## [Hg(SO4)(OH)(H2O)2]⁻ in aqueous solution, distorted seesaw, singlet, ligand bound by 1 sulfuryl O; ligand, in any protonation state: sulfate
ωB97M-V/SMD//B3LYP-D4 with no outer waters results
IAO net charge q(Hg): 1.37 e
total IAO charge on coordinated SO4: -1.62 e
net IAO charge on coordinated hydroxide: -0.65 e
IAO group charge averaged over the water ligands: -0.05 e
most positive H atomic charge (IAO): 0.410 e